First-principles data

## AlB2P2As (space group No. 44)
rSCAN results
CBM effective mass: 0.32 m0

## GaAl3P3Sb (space group P3m1)
DFT (LDA) results
V/N: 21.9 Å³/atom

## GeSi2 (space group P-3m1), -1.5% biaxial strain in the (0001) plane
SCAN+rVV10 results
total energy per atom referenced to zero strain: 7.074 meV atom⁻¹
mean in-plane stress (negative in compression): -3.638 GPa

## BaMgTiSe4 (space group P4/nbm)
hybrid DFT (HSE06) results
computed min. direct gap: 3.089 eV

## SrHfIrAl (space group No. 216)
SCAN results
formation energy from the elements: -0.23 eV/atom

## FeGe2 (space group I4/mcm)
PBEsol+SOC results
density of states within about 0.2 eV of the Fermi energy: 0.500 states/eV per atom
largest local spin magnetic moment μ_spin: 1.333 μB
maximum absolute local orbital moment: 0.023 μB
measured: ordered moment 1 μB (for Fe, 4.2 K, approximate)

## HfSiC2 (space group No. 156), [0001] axis strained uniaxially by -0.5%
MN12-SX results
computed E_g: 2.11 eV

## MgZrAg (space group P63/mmc)
DFT (r2SCAN) results
V/N: 19.7 Å³/atom